According to HSE06 hybrid DFT, Si on C's site next to Ti on Si's site in 4H-SiC (space group P63mc) (4H polytype, charge -1, spin 1/2, on the quasi-cubic site of C and the quasi-cubic site of Si, about Cs symmetry, nucleus: Ti with 4 C at 1.98 to 2.36 Å and 3 Si at 2.35 to 2.64 Å, part of the defect and with the most spin) has a net unpaired spin inside the atomic Voronoi polyhedron of 0.650 electrons, a site-projected net spin of s character (PAW sphere) of 0.006 electrons, an integrated p spin density inside the atomic PAW sphere of 0.007 electrons and a d contribution to the site's PAW-sphere spin magnetisation of 0.587 electrons.

According to PBEsol on HSE06 geometries, a nearest-neighbor Mn(Ga)–Cd(Ga) pair in hexagonal GaN (charge 0, spin 3/2, about Cs symmetry, nucleus: Cd with 4 N at 2.16 to 2.26 Å, part of the defect, 3.21 Å from the atom with the most spin) has a net unpaired spin inside the atomic Voronoi polyhedron of 0.004 electrons.

According to PBEsol on HSE06 geometries, a nearest-neighbor V(Ge)–Bi(Ge) pair in Ge-I (at the measured lattice, charge 0, spin 1/2, about Cs symmetry, nucleus: Ge with 3 Ge at 2.46 to 2.49 Å, 3.59 Å from the atom with the most spin) (remark: probably depends on the cell's size; sensitive to the k-mesh) has a net unpaired spin inside the atomic Voronoi polyhedron of 0.006 electrons.

According to r²SCAN on HSE06 geometries, a nearest-neighbor H(i)–Al(Zr) pair in baddeleyite (ZrO2) (charge +1, spin 1/2, about C1 symmetry, nucleus: O with 1 Al at 1.98 Å and 3 Zr at 2.22 to 2.70 Å, 2.47 Å from the atom with the most spin) (remark: a lower, rearranged state exists) has a net unpaired spin inside the atomic Voronoi polyhedron of 0.142 electrons.

According to DD-PBE0 on HSE06 geometries, a nearest-neighbor W(Hf)–Ga(Hf) pair in ordered Hf0.5Zr0.5O2 (space group Pc) (polar orthorhombic phase, Hf and Zr in alternate (001) planes, charge -1, spin 1, about C1 symmetry, nucleus: W with 7 O at 1.99 to 2.30 Å, part of the defect and with the most spin) has a net unpaired spin inside the atomic Voronoi polyhedron of 1.493 electrons.

At the PBEsol on HSE06 geometries level, F on O's site next to Si on Hf's site in monoclinic HfO2 (space group P21/c) (charge 0, spin 1/2, on the O site with 3 Hf at a mean 2.08 Å, about C1 symmetry, nucleus: Hf with 7 O at 2.03 to 2.24 Å, 3.48 Å from the atom with the most spin) shows a net unpaired spin inside the atomic Voronoi polyhedron of 0.007 electrons.

According to r²SCAN on HSE06 geometries, a nearest-neighbor Se(Si)–Pt(Si) pair in c-Si (charge +1, spin 1/2, about C1 symmetry, nucleus: Si with 4 Si at 2.35 to 2.36 Å, 3.87 Å from the atom with the most spin) (remark: sensitive to the k-mesh) has a net unpaired spin inside the atomic Voronoi polyhedron of 0.044 electrons.

According to r²SCAN on HSE06 geometries, Hf on C's site in C (space group Fd-3m) (charge +1, spin 1/2, about Cs symmetry, nucleus: Hf with 12 C at 1.89 to 2.66 Å, part of the defect, 1.89 Å from the atom with the most spin) has a net unpaired spin inside the atomic Voronoi polyhedron of 0.125 electrons.